DFT results

Measurements on unstrained O2Sn (rutile, P42/mnm) find a highest zone-centre phonon of 782 cm⁻¹ (single crystal, B2g, Raman active). rutile O2Sn (sheared by +1.2% between the [001] and [110] axes) was studied in DFT-HSE06 (remark: without LO-TO splitting), where its ω_max(Γ) equals 776 cm-1.

Within r2SCAN+SOC, Cu2Ti3W in P4/mmm is found to have a formation energy per atom of -0.03 eV per atom.

Within r2SCAN+D3(BJ), Pd5Se2Sn in I4/mmm ((001) biaxial strain, ε = -3%) is found to have a cell length a of 3.860 angstrom, a lattice constant c of 18.61 angstrom, a mass density of 9.685 g/cm³, an average nearest-neighbor distance of 2.549 angstrom, a minimum distance from Pd to its nearest neighbors of 2.489 angstrom and a longest Pd bond length in the first coordination shell of 2.822 angstrom.

CrIr3 in Pm-3m was studied in DFT-r2SCAN (remark: without LO-TO splitting), where its ω_max(Γ) equals 196 cm-1.

Experimentally, unstrained GaS (hexagonal layered, P63/mmc) has a smallest direct gap of 3.1 eV. Within DFT-HSE06, GaS in Pnnm (ε = +2% along [100], all other strain components zero) is found to have a calculated direct gap Eg,dir of 2.795 eV.

BeGe2MgSb4 in I-4 was studied in MACE-MPA-0 (machine-learned potential), where its incompressibility equals 52 GPa.

Ba2O8SrV2 in R-3m was studied in revTPSS, where its formation energy per atom equals -2.83 eV per atom.

In2NiPd in P4/mmm was studied in vdW-DF2, where its DOS near EF (about ±0.2 eV) equals 0.545 states/eV per atom, its average Fermi velocity equals 6.375 10⁵ m/s, its arithmetic mean of the Voigt and Reuss shear moduli equals 15.39 GPa, its Young's modulus (Voigt–Reuss–Hill average) equals 43.11 GPa, its elastic constant C11 equals 95.83 GPa and its elastic constant C12 equals 54.14 GPa.

Within DFT-r2SCAN, LaSiZn3 in P4mm is found to have a volume of 18.8 Å³ per atom.

Ag6S6Te in R-3m was studied in HISS, where its volume equals 21.3 Å³ per atom.

BCoPtY2 in P4/mmm was studied in DFT-PBEsol, where its volume equals 17.9 Å³ per atom.

Within DFT-PBEsol, Ag2Cu3In in P-62m is found to have an incompressibility of 127 GPa.